Formula, Space group, System, Method, Remark, Result
BaAu4In6, P-6m2, "Pb substituting for In (11-fold site), 1 in 18", DFT-LDA, doubtful, mean density of states in a window of roughly ±0.4 eV centred on EF 0.394 states/eV per atom
Ta3Mo5, I4mm, -, HSE06 hybrid DFT, -, mean density of states in a window of roughly ±0.4 eV centred on EF 0.431 states/eV per atom
Hf2CrSi2, P4/mbm, "W substituting for Cr, 1 in 6", r2SCAN meta-GGA, -, mean density of states in a window of roughly ±0.4 eV centred on EF 0.426 states/eV per atom
tetragonal Ti₅HfC₃N₃, #99, "neutral C_N center (site 3 of 3), calculated in a cell of 48 atoms", GGA-PBEsol, -, mean density of states in a window of roughly ±0.4 eV centred on EF 0.297 states/eV per atom
hexagonal W₂VCN₂, #187, "Mo_W center, substituted fraction x = 1/8", r2SCAN+SOC, -, mean density of states in a window of roughly ±0.4 eV centred on EF 0.335 states/eV per atom
rhombohedral Al₃Ga₂N₃P₂, #160, "Si_P center (next to 1 Al and 3 Ga), substituted fraction x = 1/8", DFT-LDA, -, mean density of states in a window of roughly ±0.4 eV centred on EF 0.115 states/eV per atom
monoclinic Zr₃Hf₄N₈, #12, "neutral v_N center (next to 2 Hf and 3 Zr), calculated in a cell of 30 atoms", r2SCAN meta-GGA, -, mean density of states in a window of roughly ±0.4 eV centred on EF 0.225 states/eV per atom
tetragonal GaPt₅P, #123, "Cd_Ga center, substituted fraction x = 1/4", HSE06 hybrid DFT, -, mean density of states in a window of roughly ±0.4 eV centred on EF 0.158 states/eV per atom
Ga5Al3N6As2, P3m1, "neutral N vacancy (site 3 of 6), 48-atom cell", r2SCAN meta-GGA, -, mean density of states in a window of roughly ±0.4 eV centred on EF 0.130 states/eV per atom
tetragonal MnPd₂Te₄, #141, "Sb_Te center, substituted fraction x = 1/16", HSE06 hybrid DFT, -, mean density of states in a window of roughly ±0.4 eV centred on EF 0.462 states/eV per atom; near-EF spin polarization -16.39 %; net μ_spin per cell 15.3 Bohr magnetons; max. atomic spin moment ms 4.487 Bohr magnetons
NiRh2O4, I41/amd, "S substituting for O, 1 in 16", HLE17, -, mean density of states in a window of roughly ±0.4 eV centred on EF 0.193 states/eV per atom; near-EF spin polarization -55.08 %; net μ_spin per cell 8 Bohr magnetons; max. atomic spin moment ms 1.532 Bohr magnetons
WMoAl2, P4mm, "neutral W-on-Mo antisite, 32-atom cell", DFT-LDA, -, mean density of states in a window of roughly ±0.4 eV centred on EF 0.533 states/eV per atom
rhombohedral NbLa₆O₁₂, #148, "Sr_La center, substituted fraction x = 1/12", GGA-PBEsol, "doubtful: the average over energy may be far from the value at the Fermi level itself, and can even change the other way", mean density of states in a window of roughly ±0.4 eV centred on EF 0.879 states/eV per atom
monoclinic Sn₆In₅, #12, -, HSE06 hybrid DFT, -, mean density of states in a window of roughly ±0.4 eV centred on EF 0.425 states/eV per atom
tetragonal PdCoCaGe₂, #119, "neutral Pd_Co center, calculated in a cell of 25 atoms", optPBE-vdW, -, mean density of states in a window of roughly ±0.4 eV centred on EF 0.614 states/eV per atom; near-EF spin polarization -4.06 %; net μ_spin per cell 3.342 Bohr magnetons; max. atomic spin moment ms 0.736 Bohr magnetons
monoclinic Al₇Cu₂Hf₃, #12, "Mn_Cu center, substituted fraction x = 1/6", BEEF-vdW, -, mean density of states in a window of roughly ±0.4 eV centred on EF 0.359 states/eV per atom
trigonal V₃TiC₂P₂, #156, "S_P center (next to 3 Ti and 3 V), substituted fraction x = 1/8", HSE06 hybrid DFT, -, mean density of states in a window of roughly ±0.4 eV centred on EF 0.290 states/eV per atom
orthorhombic In₃Ag₁₃, #38, "neutral In_Ag center (site 4 of 7), calculated in a cell of 32 atoms", GGA-PBEsol, -, mean density of states in a window of roughly ±0.4 eV centred on EF 0.271 states/eV per atom
orthorhombic In₅Pt, #69, "Zn_In center (site 2 of 3), substituted fraction x = 1/20", BLYP, -, mean density of states in a window of roughly ±0.4 eV centred on EF 0.279 states/eV per atom
ZrTi2MoN2, P2/m, "neutral H interstitial, 24-atom cell", HISS, -, mean density of states in a window of roughly ±0.4 eV centred on EF 0.286 states/eV per atom
tetragonal RuSrP, #129, "neutral Ruᵢ center, calculated in a cell of 24 atoms", GGA-PBEsol, -, mean density of states in a window of roughly ±0.4 eV centred on EF 0.536 states/eV per atom
hexagonal Ir₆MoV, #187, "Cu_Ir center (site 2 of 2), dopant: Cu, 16.7%", GGA-PBEsol, -, mean density of states in a window of roughly ±0.4 eV centred on EF 0.700 states/eV per atom
tetragonal ordered La₄As₂.₅P₀.₅, #82, -, HSE06 hybrid DFT, -, mean density of states in a window of roughly ±0.4 eV centred on EF 0.746 states/eV per atom; Hill-averaged shear modulus GH 33.70 GPa; Young's modulus E in the Hill approximation 86.43 GPa; elastic stiffness coefficient c11 127.4 GPa; elastic stiffness coefficient c12 39.88 GPa; elastic stiffness coefficient c13 34.40 GPa
tetragonal Al₆Ag₂NiCo₃, #107, -, r2SCAN meta-GGA, -, mean density of states in a window of roughly ±0.4 eV centred on EF 0.271 states/eV per atom; near-EF spin polarization 16.60 %; Hill-averaged shear modulus GH 76.56 GPa; Young's modulus E in the Hill approximation 194.6 GPa; max. atomic spin moment ms 1.063 Bohr magnetons; Co₂AgAl₃–Ni₂AgAl₃ mixing energy (P4/mmm endmembers as reference) -17.54 meV per atom
mcbirneyite (V₂Cu₃O₈), -, -, GGA-PBEsol, "doubtful: the cells may be in different spin or electronic states, so their differences needn't come from the stated change", mean density of states in a window of roughly ±0.4 eV centred on EF 0.319 states/eV per atom; near-EF spin polarization -37.34 %; max. atomic spin moment ms 0.505 Bohr magnetons
tetragonal IrNb, #123, "Ca_Nb center, substituted fraction x = 1/16", r2SCAN+SOC, -, mean density of states in a window of roughly ±0.4 eV centred on EF 0.826 states/eV per atom
D022 Al₃Ta, -, -, r2SCAN-L, -, mean density of states in a window of roughly ±0.4 eV centred on EF 0.172 states/eV per atom
hexagonal InZr₄C₂Se, #187, "neutral v_C center, calculated in a cell of 32 atoms", GGA-PBEsol, -, mean density of states in a window of roughly ±0.4 eV centred on EF 0.377 states/eV per atom
Ta2V3Ni, R-3m, "Mo substituting for Ta, 1 in 8", HSE06 hybrid DFT, -, mean density of states in a window of roughly ±0.4 eV centred on EF 0.790 states/eV per atom
cubic TlSc₃B, #221, "neutral Tl_Sc center, calculated in a cell of 35 atoms", HSE06 hybrid DFT, -, mean density of states in a window of roughly ±0.4 eV centred on EF 0.490 states/eV per atom
orthorhombic ZnBa₄O, #63, -, r2SCAN meta-GGA, -, mean density of states in a window of roughly ±0.4 eV centred on EF 0.911 states/eV per atom
Ba2LaHfO6, C2/m, "neutral Hf-on-Ba antisite, 30-atom cell", HSE06 hybrid DFT, -, mean density of states in a window of roughly ±0.4 eV centred on EF 0.493 states/eV per atom